Within r²SCAN, Ni1 Ru1 Sc2(110) surface (Fm-3m) (film 8.9 angstroms in thickness) is found to have a calculated bandgap of 0.0 eV.

Mo1 Nb1 W2(110) surface (Fm-3m) (film 6.7 angstroms in thickness) was studied in HSE06, where its calculated bandgap equals 0.0 eV.

Li1 Na1 Nb2 Se4(10-10) surface (P-3m1) (film 6.1 angstroms in thickness) was studied in SOGGA, where its calculated bandgap equals 0.0 eV.

Within HSE06, a (010) slab of Al1 Ni5 (approximately 11 Å thick, {110} in cubic notation, with copper replacing the outermost nickel) is found to have a calculated bandgap of 0.0 eV.

Within HSE06, Ba1 Fe2 O9 Pb1 Sr2 (P-3m1) is found to have a calculated bandgap of 0.0 eV.

Al2 Ga1 Sb3(010) surface (Cc) (film 6.5 angstroms in thickness) was studied in LDA (remark: doubtful: the gap is so narrow that the bands may be crossed or inverted), where its calculated bandgap equals 0.1 eV.

Within HSE06, Ru4 Ti5 Zn1(101) surface (P4/mmm) (film 9.0 angstroms in thickness) is found to have a calculated bandgap of 0.0 eV.

The (110) surface of Fe4CoAl (P4/mmm) (7.9 Å film) was studied in HSE06, where its calculated bandgap equals 0.0 eV.

W2MoGe2Si4 (Fmm2) was studied in r²SCAN, where its calculated bandgap equals 0.0 eV.

La4As3N (Pm-3m) was studied in PBEsol+D3(BJ), where its calculated bandgap equals 0.0 eV.

Mo3 S2 Se2 Te2 (Cm) was studied in HSE06, where its calculated bandgap equals 1.2 eV.

Within N12, MgHg4STe2Se2 (Pm) is found to have a calculated bandgap of 0.0 eV.